Q: What does r²SCAN give for GB diffusion of Pt in the Σ5 (310)[001] symmetric tilt GB of fcc Cu (remark: this method missed its lab check)?
A: The energy of Pt in the substitutional position above its ground-state configuration there is 0.00 eV, the energy difference between the substitutional Pt–vacancy pair on Cu sites and the most stable state of Pt there is 0.69 eV and the energy of interstitial or interstitialcy Pt above the most favourable Pt configuration there is 0.31 eV.